First-principles data

Rb5NbO4F2 (space group Amm2, no. 38) | r2SCAN | me*[010]: 0.54 mₑ | electron mass parallel to the c-axis: 0.61 mₑ | effective electron mass in the a direction: 0.62 mₑ
Ca2MgIr4Ge3 (space group P-4m2, no. 115) | r2SCAN | atomic volume: 18.1 A^3/atom
LiGaCl3 (space group Pnma) | r2SCAN | 11 component of the elastic stiffness tensor in Voigt notation: 38.0 GPa | 12 component of the elastic stiffness tensor in Voigt notation: 12.6 GPa | 13 component of the elastic stiffness tensor in Voigt notation: 12.9 GPa | 22 component of the elastic stiffness tensor in Voigt notation: 32.6 GPa | 23 component of the elastic stiffness tensor in Voigt notation: 13.0 GPa | 33 component of the elastic stiffness tensor in Voigt notation: 39.8 GPa
CsRbTl2F4 (space group P2/m) | r2SCAN | convex hull distance ΔE_hull: 42 meV per atom | cohesive energy per atom: 3.47 eV atom⁻¹ | theoretical density: 6.31 g/cm^3 | spin-orbit-corrected formation energy per atom: -2.286 eV atom⁻¹